Simulation summary

Calculations on a parallel-plate capacitor of wurtzite-type Al0.67Sc0.33N(0001) with both Pd(111) plates grounded (8 cation planes thick, ordered alloy with zigzag chains of the rarer cation, fcc Pd strained to fit the film, abrupt single-domain model, at the interface that the polarization points toward) with r²SCAN+rVV10 (remark: not checked against measurements) yield an areal density of contacts from the film's Al to the electrode's Pd of 14.5 per nm², a shortest length of contacts from the film's Al to the electrode's Pd of 2.52 Å, a mean length of contacts from the film's Al to the electrode's Pd of 2.65 Å, an areal density of contacts from the film's Sc to the electrode's Pd of 14.5 per nm², a shortest length of contacts from the film's Sc to the electrode's Pd of 2.52 Å and a mean length of contacts from the film's Sc to the electrode's Pd of 3.11 Å.